Relaxed structures from a DFT study of these cases:
- an O vacancy with added N near the interface of SiO2 on Si(001) (model 2)
- an O vacancy near the interface of SiO2 on Si(001) (model 2)

They can include metastable forms and reference structures, such as a clean host or a free molecule. Learned potentials proposed many of the starting structures, and made any amorphous part.

A periodic cell (H6NO83Si167, charge -1), relaxed in HSE06:
257
Lattice="12.1738 0 0 0 12.1738 0 0.0833 -0.0539 29.9199" pbc="T T T"
H 12.076 8.172 0.072
Si 9.034 6.952 0.232
Si 7.023 10.754 0.551
Si 4.084 5.253 0.683
O 7.818 7.933 0.688
Si 0.916 0.418 0.837
O 8.58 5.579 0.95
Si 10.033 3.02 1.115
O 3.843 6.799 1.084
Si 11.124 7.761 1.116
H 3.508 1.236 1.154
Si 4.896 1.761 1.243
Si 12.165 4.111 1.247
O 2.025 11.437 1.167
Si 10.897 11.652 1.288
O 2.958 9.107 1.901
Si 7.29 8.853 1.958
Si 6.133 0.055 2.226
Si 1.107 2.347 2.31
Si 8.711 4.602 2.258
Si 4.72 3.764 2.383
Si 3.513 7.66 2.431
Si 9.897 1.159 2.497
Si 12.02 6.08 2.488
Si 10.967 9.662 2.487
Si 2.49 10.57 2.471
Si 5.559 8.016 3.518
Si 7.905 0.675 3.649
Si 6.714 4.286 3.553
Si 9.002 9.204 3.635
Si 4.332 11.504 3.622
Si 2.933 3.016 3.686
Si 1.765 6.69 3.718
Si 10.242 5.475 3.842
Si 0.61 10.233 3.84
Si 11.62 1.829 3.884
Si 6.101 6.142 4.907
Si 3.652 1.174 4.977
Si 7.281 2.491 5.002
Si 4.909 9.726 5.025
Si 8.461 11.01 5.029
Si 2.361 4.848 5.055
Si 9.605 7.368 5.058
Si 0.015 12.12 5.132
Si 10.943 3.669 5.168
Si 1.189 8.442 5.179
Si 4.258 5.492 6.311
Si 1.861 0.581 6.412
Si 5.455 1.843 6.353
Si 9.083 3.05 6.434
Si 7.824 6.723 6.417
Si 11.466 7.906 6.441
Si 3.068 9.109 6.405
Si 6.672 10.374 6.409
Si 10.304 11.559 6.408
Si 0.587 4.287 6.491
Si 6.06 0.025 7.737
Si 4.844 3.671 7.717
Si 3.643 7.287 7.741
Si 9.711 1.212 7.768
Si 1.219 2.412 7.769
Si 8.468 4.889 7.769
Si 12.108 6.107 7.817
Si 7.247 8.553 7.776
Si 10.899 9.749 7.783
Si 2.438 10.937 7.764
Si 7.889 0.594 9.103
Si 11.559 1.798 9.124
Si 3.028 3.055 9.118
Si 6.649 4.262 9.118
Si 1.796 6.739 9.116
Si 5.424 7.939 9.123
Si 9.075 9.146 9.134
Si 0.579 10.358 9.11
Si 4.242 11.596 9.101
Si 10.287 5.481 9.155
Si 7.247 2.394 10.447
Si 2.399 4.898 10.449
Si 3.62 1.213 10.489
Si 10.919 3.624 10.463
Si 6.057 6.117 10.456
Si 9.693 7.337 10.489
Si 1.175 8.56 10.495
Si 4.815 9.787 10.462
Si 8.505 10.977 10.502
Si 12.164 12.154 10.519
Si 5.441 1.798 11.848
Si 9.079 2.962 11.778
Si 0.566 4.297 11.798
Si 4.232 5.51 11.796
Si 7.864 6.744 11.824
Si 2.991 9.223 11.838
Si 6.636 10.404 11.799
Si 1.823 0.579 11.892
Si 11.506 7.963 11.857
Si 10.347 11.53 11.898
Si 8.453 4.818 13.035
Si 1.216 2.478 13.129
Si 4.854 3.669 13.134
Si 3.608 7.369 13.097
Si 7.28 8.634 13.145
Si 9.698 1.185 13.22
Si 12.055 6.103 13.156
Si 10.941 9.732 13.342
Si 6 12.146 13.255
Si 2.396 10.945 13.367
Si 10.167 5.448 14.437
Si 1.757 6.789 14.385
Si 5.443 7.991 14.428
Si 11.576 1.896 14.472
Si 3.05 3.073 14.48
Si 6.696 4.251 14.464
Si 7.848 0.541 14.579
Si 9.038 9.174 14.63
Si 0.581 10.332 14.81
Si 4.251 11.506 14.761
Si 2.477 5.011 15.669
Si 6.22 6.195 15.681
Si 7.393 2.463 15.829
Si 10.967 3.722 15.829
Si 9.206 7.121 15.794
Si 3.653 1.321 15.935
Si 12.161 0.2 15.97
Si 1.238 8.354 16.073
Si 4.925 9.57 16.115
Si 8.495 10.997 16.099
O 7.674 6.681 16.315
Si 4.193 6.046 16.95
Si 0.542 4.799 17.005
N 10.264 7.301 17.018
Si 10.122 0.26 17.178
Si 5.563 1.99 17.173
Si 9.364 2.59 17.162
Si 1.75 1.097 17.301
Si 3.291 8.251 17.289
Si 11.84 7.045 17.355
Si 6.836 9.948 17.53
O 5.306 3.323 18.063
O 6.022 0.834 18.214
H 2.111 0.057 18.294
Si 1.436 3.222 18.457
Si 4.309 4.459 18.635
O 9.121 3.266 18.658
O 10.646 9.917 18.717
O 11.851 7.484 18.95
O 3.062 8.497 18.91
O 2.895 3.743 18.985
Si 6.015 11.588 18.974
Si 10.674 11.459 19.215
Si 7.514 8.414 19.365
Si 10.624 8.454 19.426
O 6.493 7.133 19.506
O 9.074 7.96 19.515
O 4.52 11.364 19.57
O 0.545 3.038 19.796
O 12.143 11.822 19.829
O 4.967 5.006 20.006
Si 8.972 3.064 20.253
O 6.978 11.645 20.274
O 9.611 11.727 20.417
Si 3.057 8.318 20.52
O 8.09 1.756 20.552
Si 5.54 6.391 20.599
H 7.224 9.239 20.556
O 2.392 0.041 20.819
O 10.403 2.793 20.931
O 11.175 8.778 20.938
Si 8.231 0.2 20.958
O 8.289 4.336 20.99
O 4.268 7.329 20.972
Si 3.705 11.277 20.955
O 1.62 7.838 21.076
Si 0.814 -0.011 21.166
Si 11.982 2.799 21.192
O 3.307 9.746 21.218
Si 0.139 7.953 21.729
O 0.309 1.388 21.786
O 6.418 5.951 21.897
O 11.731 6.45 21.858
O 4.602 11.735 22.215
O 0.117 3.915 22.297
Si 7.39 4.714 22.287
O 0.647 11.043 22.292
H 8.177 0.032 22.411
O 6.576 3.381 22.738
Si 12.015 5.34 22.971
O 0.202 8.676 23.195
O 8.278 5.143 23.578
Si 0.074 10.246 23.55
Si 4.63 -0.002 23.759
O 4.983 1.564 23.787
O 1.16 5.804 23.758
O 10.727 10.749 23.803
Si 6.129 2.635 24.097
O 10.827 5.323 24.053
O 3.183 11.905 24.427
Si 9.449 4.775 24.635
O 5.743 11.384 24.611
O 7.366 1.869 24.824
O 9.608 3.168 24.786
O 8.229 10.622 24.802
O 0.972 10.556 24.871
O 3.242 5.199 25.035
O 5.602 6.357 24.959
O 6.338 8.873 24.974
Si 9.747 11.089 25.036
O 5.509 3.745 25.083
Si 1.662 5.403 25.217
O 9.675 0.529 25.251
Si 6.743 10.386 25.359
Si 8.858 1.911 25.46
Si 4.755 5.091 25.499
Si 2.395 11.002 25.497
O 0.981 3.983 25.641
Si 6.039 7.597 25.893
O 3.291 9.718 25.907
O 9.18 5.456 26.086
O 1.302 6.613 26.237
O 10.328 10.182 26.239
O 2.897 2.457 26.628
Si 1.363 2.921 26.806
O 7.356 7.23 26.751
O 0.442 1.566 26.85
O 4.84 7.91 26.927
O 2.157 11.785 26.889
O 8.759 2.213 27.042
O 6.665 10.551 26.987
O 4.749 5.156 27.115
H 3.611 2.68 27.228
Si 8.266 6.017 27.295
Si 3.724 9.002 27.297
O 12.027 8.508 27.518
Si 1.097 7.436 27.614
Si 11.139 9.881 27.587
Si 0.908 0.239 27.688
O 7.303 4.805 27.798
O 12.023 11.209 27.868
O 2.429 8.301 27.956
O 5.417 2.92 28.111
O 1.104 3.71 28.177
Si 5.765 4.509 28.171
O 5.485 0.292 28.286
O 4.425 10.046 28.33
Si 5.831 10.871 28.366
O 9.287 0.162 28.532
O 9.13 6.592 28.544
Si 8.861 1.722 28.559
O 0.911 6.295 28.765
O 10.014 9.801 28.774
Si 5.844 1.67 29.062
O 1.264 0.743 29.188
O 7.436 1.805 29.31
Si 1.283 4.801 29.33
O 9.841 2.666 29.426
O 5.459 5.135 29.618
Si 9.395 11.097 29.606
O 2.851 4.726 29.784

A periodic cell (H6NO83Si167, charge -1), relaxed in HSE06:
257
Lattice="12.1738 0 0 0 12.1738 0 0.0833 -0.0539 29.9199" pbc="T T T"
H 12.098 8.186 0.082
Si 9.053 6.956 0.236
Si 7.027 10.756 0.573
Si 4.109 5.271 0.705
O 7.842 7.935 0.705
Si 0.94 0.415 0.837
O 8.608 5.578 0.952
Si 10.049 3.023 1.119
O 3.895 6.819 1.108
Si 11.149 7.764 1.125
H 3.525 1.247 1.184
O 2.051 11.441 1.183
Si 4.913 1.771 1.266
Si 0.009 4.112 1.257
Si 10.917 11.65 1.292
O 2.992 9.119 1.921
Si 7.316 8.856 1.978
Si 6.153 0.065 2.248
Si 1.134 2.35 2.313
Si 8.738 4.61 2.268
Si 4.746 3.778 2.4
Si 9.925 1.163 2.502
Si 12.052 6.086 2.498
Si 3.549 7.674 2.456
Si 10.996 9.665 2.5
Si 2.518 10.581 2.492
Si 5.592 8.031 3.549
Si 6.743 4.299 3.567
Si 4.356 11.517 3.648
Si 7.936 0.683 3.661
Si 2.958 3.027 3.701
Si 1.797 6.698 3.735
Si 9.032 9.213 3.652
Si 11.648 1.835 3.89
Si 10.272 5.484 3.852
Si 0.638 10.239 3.859
Si 6.137 6.154 4.93
Si 3.682 1.19 5
Si 7.32 2.503 5.012
Si 8.495 11.021 5.045
Si 2.396 4.86 5.079
Si 9.64 7.377 5.074
Si 4.947 9.746 5.056
Si 0.044 12.131 5.146
Si 10.977 3.679 5.178
Si 1.225 8.45 5.202
Si 4.298 5.504 6.338
Si 1.886 0.597 6.431
Si 5.5 1.858 6.366
Si 9.12 3.064 6.449
Si 7.863 6.732 6.438
Si 3.108 9.12 6.432
Si 6.714 10.398 6.439
Si 10.335 11.573 6.427
Si 0.618 4.298 6.509
Si 11.5 7.913 6.463
Si 4.909 3.683 7.737
Si 6.118 0.059 7.767
Si 9.746 1.229 7.787
Si 1.244 2.426 7.794
Si 8.514 4.902 7.792
Si 12.14 6.113 7.845
Si 3.69 7.301 7.775
Si 7.289 8.566 7.795
Si 10.932 9.762 7.8
Si 2.473 10.956 7.782
Si 3.084 3.057 9.107
Si 1.834 6.747 9.139
Si 0.611 10.371 9.127
Si 4.288 11.618 9.104
Si 7.935 0.654 9.154
Si 11.575 1.829 9.155
Si 6.713 4.269 9.156
Si 10.325 5.484 9.193
Si 5.481 7.946 9.16
Si 9.111 9.161 9.156
Si 2.476 4.893 10.439
Si 12.183 -0.005 10.526
Si 3.683 1.235 10.496
Si 7.369 2.463 10.541
Si 10.908 3.624 10.525
Si 6.147 6.128 10.497
Si 9.725 7.35 10.511
Si 1.2 8.569 10.517
Si 4.85 9.812 10.468
Si 8.525 10.998 10.51
Si 0.643 4.249 11.745
Si 4.3 5.522 11.8
Si 3.028 9.236 11.839
Si 6.643 10.473 11.815
Si 1.869 0.581 11.87
Si 5.505 1.855 11.853
Si 7.914 6.844 11.899
Si 11.534 7.957 11.886
Si 10.358 11.544 11.905
Si 9.097 3.186 11.993
Si 1.291 2.464 13.12
Si 0.055 6.063 13.083
Si 3.703 7.393 13.081
Si 9.72 1.224 13.194
Si 4.955 3.716 13.163
Si 7.292 8.73 13.178
Si 6.014 0.035 13.265
Si 10.933 9.741 13.353
Si 2.407 10.954 13.354
Si 8.552 5.283 13.507
Si 1.87 6.77 14.337
Si 11.668 1.74 14.422
Si 3.129 3.076 14.466
Si 5.476 8.013 14.462
Si 7.869 0.608 14.575
Si 6.723 4.349 14.598
Si 10.606 5.314 14.583
Si 9.022 9.289 14.684
Si 4.242 11.542 14.743
Si 0.585 10.301 14.784
Si 8.769 7.068 15.412
Si 2.525 4.99 15.651
Si 11.144 3.471 15.844
Si 6.142 6.251 15.836
Si 3.667 1.335 15.944
Si 7.414 2.498 15.866
N 10.354 6.496 15.88
Si 12.185 0.116 15.994
Si 1.173 8.3 15.986
Si 4.826 9.601 16.087
Si 8.439 11.078 16.12
O 7.56 6.813 16.564
Si 11.69 6.827 16.92
Si 0.615 4.682 16.979
Si 4.109 6.075 17.028
Si 10.112 0.273 17.171
Si 5.565 2.024 17.193
Si 9.396 2.592 17.172
Si 1.765 1.061 17.311
Si 3.187 8.263 17.287
Si 6.709 10.03 17.497
O 5.314 3.406 18.014
H 2.172 0.029 18.297
O 5.936 0.921 18.323
O 11.181 7.352 18.376
Si 1.459 3.161 18.506
O 9.2 3.308 18.662
Si 4.279 4.453 18.673
O 10.567 9.918 18.661
O 3.001 8.551 18.906
O 2.92 3.651 19.048
Si 5.961 11.636 19
Si 10.643 11.457 19.185
O 8.854 8.031 19.337
Si 10.41 8.434 19.273
Si 7.284 8.469 19.283
O 6.333 7.142 19.46
O 4.487 11.334 19.613
O 0.534 3.013 19.829
O 12.132 11.76 19.786
O 4.926 4.97 20.06
Si 8.983 3.097 20.249
O 6.967 11.661 20.272
O 9.605 11.703 20.415
O 8.128 1.762 20.5
Si 2.993 8.313 20.505
H 7.027 9.237 20.521
Si 5.466 6.384 20.609
O 11.12 8.531 20.716
O 2.355 0.024 20.851
Si 8.231 0.213 20.939
O 10.391 2.877 20.993
O 8.24 4.346 20.967
O 4.176 7.303 20.978
O 1.534 7.793 20.972
Si 3.661 11.248 20.988
Si 0.768 12.113 21.143
Si 11.97 2.772 21.227
O 3.223 9.722 21.247
Si 0.063 7.839 21.642
O 0.22 1.317 21.77
O 11.732 6.317 21.806
O 6.393 5.976 21.887
O 0.578 10.966 22.235
O 4.579 11.689 22.236
Si 7.355 4.724 22.276
H 8.179 0.074 22.396
O 0.178 3.83 22.371
O 6.547 3.389 22.735
Si 12.021 5.272 22.987
O 12.219 8.616 23.074
Si 12.19 10.178 23.502
O 8.258 5.149 23.561
Si 4.602 -0.017 23.772
O 4.959 1.55 23.773
O 1.136 5.81 23.774
O 10.693 10.722 23.8
O 10.808 5.29 24.036
Si 6.099 2.629 24.091
O 3.144 11.88 24.413
Si 9.42 4.77 24.626
O 5.711 11.386 24.643
O 7.336 1.865 24.823
O 9.568 3.164 24.781
O 0.971 10.434 24.793
O 8.201 10.617 24.803
O 3.228 5.221 25.046
O 5.599 6.351 24.974
O 6.311 8.873 24.989
Si 9.72 11.08 25.038
O 5.471 3.736 25.075
O 9.65 0.522 25.237
Si 1.648 5.418 25.236
Si 6.72 10.384 25.377
Si 8.829 1.903 25.46
Si 4.74 5.089 25.509
Si 2.357 10.949 25.462
O 0.973 3.997 25.665
Si 6.026 7.594 25.91
O 3.279 9.696 25.903
O 9.163 5.466 26.072
O 1.285 6.636 26.24
O 10.309 10.178 26.24
O 2.893 2.437 26.602
Si 1.37 2.922 26.817
O 7.349 7.237 26.762
O 2.081 11.747 26.834
O 0.431 1.58 26.869
O 4.826 7.902 26.945
O 8.748 2.2 27.043
O 6.661 10.548 27.005
O 4.739 5.145 27.123
H 3.614 2.651 27.2
Si 8.261 6.02 27.298
Si 3.713 9.002 27.306
O 12.013 8.518 27.527
Si 1.083 7.446 27.628
Si 11.113 9.884 27.597
Si 0.884 0.233 27.684
O 7.299 4.804 27.788
O 11.98 11.224 27.875
O 2.414 8.311 27.97
O 5.415 2.915 28.119
O 1.162 3.708 28.195
Si 5.763 4.504 28.177
O 5.487 0.293 28.305
O 4.414 10.055 28.328
Si 5.827 10.87 28.386
O 9.285 0.165 28.547
O 9.131 6.591 28.544
Si 8.861 1.725 28.567
O 0.903 6.293 28.765
O 9.99 9.8 28.782
Si 5.846 1.672 29.08
O 1.29 0.714 29.178
O 7.439 1.816 29.319
Si 1.3 4.809 29.346
O 9.846 2.672 29.427
O 5.472 5.138 29.622
Si 9.392 11.101 29.624
O 2.864 4.767 29.813
